Computed values

NF3 (space group P6_3mc), element: F, hole: whole by r2SCAN, with a whole hole => first inflection of the F K edge with a whole hole 687.2 eV, first peak of the F K edge with a whole hole 687.6 eV, cross-section at the first peak of the F K edge with a whole hole 2.587 Mb, tallest peak of the F K edge with a whole hole 687.6 eV
NO2F (space group C2/c), element: F, hole: whole by r2SCAN, with a whole hole => first inflection of the F K edge with a whole hole 684.4 eV, first peak of the F K edge with a whole hole 684.8 eV, cross-section at the first peak of the F K edge with a whole hole 1.681 Mb, tallest peak of the F K edge with a whole hole 684.8 eV